Calculated properties

| Compound | System | Theory | Remark | Thermochemical onset at 0 K [eV] |
|---|---|---|---|---|
| the gas-phase dissociative ionization e⁻ + GeMe(NMe2) → GeMe + NMe2⁺ (rearranged) + 2 e⁻ | - | B2GP-PLYP-D3(BJ)//ωB97X-D3(BJ) | not checked against measurements | 9.09 |
| gas-phase dissociative electron attachment e⁻ + LaCl2(NHtBu) → LaCl(NHtBu) + Cl⁻ | - | ωB97M-V//ωB97X-D3(BJ) | not checked against measurements | 1.85 |
| dissociative electron ionisation of an isolated Cr(CO)4(N2) molecule into Cr(CO)3(N2)⁺, neutral CO and 2 outgoing electrons | - | B2GP-PLYP-D3(BJ)//ωB97X-D3(BJ) | this method's mean absolute error is over its lab check's limit | 9.30 |
| gas-phase dissociative ionization e⁻ + Hf(OMe)4(SMe2) → Hf(OMe)3(SMe2) + OCH3⁺ (rearranged) + 2 e⁻ | - | PBE0-D3(BJ)//ωB97X-D3(BJ) | not checked against measurements | 12.22 |
| gas-phase dissociative electron attachment e⁻ + InMe3(C2H4) → InMe2(C2H4)⁻ (as loosely held pieces) + CH3 | - | CCSD(T)//ωB97X-D3(BJ) | not checked against measurements | 1.59 |
| gas-phase ion-pair formation e⁻ + Zr(NMe2)(OH)2 → Zr(OH)2⁻ + NMe2⁺ (rearranged) + e⁻ | - | B2GP-PLYP-D3(BJ)//ωB97X-D3(BJ) | not checked against measurements | 9.28 |
| gas-phase dissociative electron attachment e⁻ + ZrCl3(hmds) → ZrCl2(hmds) + Cl⁻ | hmds: bis(trimethylsilyl)amido | B2GP-PLYP-D3(BJ)//ωB97X-D3(BJ) | not checked against measurements | 1.55 |
| the gas-phase dissociative ionization e⁻ + ScCl3(NMe3) → ScCl2(NMe3) + Cl⁺ + 2 e⁻ | - | ωB97M-V//ωB97X-D3(BJ) | not checked against measurements | 18.34 |
| gas-phase ion-pair formation e⁻ + NiMe2(cod) → NiMe(cod)⁺ + CH3⁻ + e⁻ | cod: 1,5-cyclooctadiene | ωB97M-V//ωB97X-D3(BJ) | not checked against measurements; a ground state's spin is unsure | 8.11 |
| the gas-phase dissociative ionization e⁻ + Si(CH2SiMe3)F3 → Si(CH2SiMe3)F2 + F⁺ + 2 e⁻ | - | CCSD(T)//ωB97X-D3(BJ) | not checked against measurements | 24.42 |
| the gas-phase dissociative ionization e⁻ + Sb(NMe2)2 → Sb(NMe2) + NMe2⁺ (rearranged) + 2 e⁻ | - | r²SCAN-D4//ωB97X-D3(BJ) | not checked against measurements; a ground state's spin is unsure | 7.89 |
| the gas-phase dissociative electron attachment e⁻ + WOCl4(NCMe) → WOCl3(NCMe)⁻ (rearranged) + Cl | NCMe: acetonitrile | ωB97M-V//ωB97X-D3(BJ) | not checked against measurements | -0.15 |